Simulation summary

Crystal  Space group  System  Functional  Remark  Result
Ag3PbP7  P21/m  -  DFT (PBEsol)  doubtful: the gap is so narrow that the bands may be inverted  reciprocal of the direction-averaged inverse hole effective mass 0.504 m₀
ZnSnO2  P4mm  -  PBE+D3(BJ)  doubtful  reciprocal of the direction-averaged inverse hole effective mass 1.174 m₀
In4Se3S  P3m1  P3m1 site ordering, fraction of unlike pairs = 0%  PBE+D3(BJ)  -  reciprocal of the direction-averaged inverse hole effective mass 0.132 m₀; relative energy vs. the P3m1 ordering with 17% heteroatomic pairs -0.310 meV/atom
Ca2ZnN2  I4/mmm  +2.4% biaxial strain parallel to (001), zero out-of-plane strain  GLLB-SC  -  reciprocal of the direction-averaged inverse hole effective mass 1.017 m₀
ScTlS2  P63/mmc  [0001]–[1-100] shear strain: +5.4%  DFT-LDA  -  reciprocal of the direction-averaged inverse hole effective mass 0.292 m₀; strain energy per atom 6.512 meV/atom; τ_shear 1.730 GPa
Al4SbAs3  Amm2  -  DFT-LDA  -  reciprocal of the direction-averaged inverse hole effective mass 0.223 m₀
WMoSe4  -  2D sheet, uniaxial ε = +2.25% along the shortest lattice translation  GLLB-SC  -  reciprocal of the direction-averaged inverse hole effective mass 0.505 m₀
In4GaP5  Imm2  -3.6% uniaxial strain along [001]  DFT (r2SCAN)  -  reciprocal of the direction-averaged inverse hole effective mass 0.191 m₀; strain energy per atom 6.527 meV/atom; axial stress under uniaxial loading (tensile positive) -2.239 GPa
In4TeSe2S  -  2D sheet  DFT (PBEsol)  -  reciprocal of the direction-averaged inverse hole effective mass 0.239 m₀
Cd3ZnSeTe3  R3m  under 1.5 GPa  DFT (PBEsol)  -  reciprocal of the direction-averaged inverse hole effective mass 0.153 m₀
CsInO2  P63/mmc  under 8 GPa  DFT (PBEsol)  -  reciprocal of the direction-averaged inverse hole effective mass 0.904 m₀
HfZr2SiO8  Pm  -  DFT (r2SCAN)  -  reciprocal of the direction-averaged inverse hole effective mass 2.085 m₀
rhombohedral aluminum carbide  -  -  WC  -  reciprocal of the direction-averaged inverse hole effective mass 0.731 m₀
cobalt antimony sulfide  P213  ε_biax = -1.6% in the (001) plane  DFT (PBEsol)  doubtful  reciprocal of the direction-averaged inverse hole effective mass 0.456 m₀
Cu4In3AlO8  P2/m  at 2 GPa  DFT (PBEsol)  doubtful  reciprocal of the direction-averaged inverse hole effective mass 3.059 m₀
Zn3SeTe2  Cmc21  -  DFT (PBE)  -  reciprocal of the direction-averaged inverse hole effective mass 0.220 m₀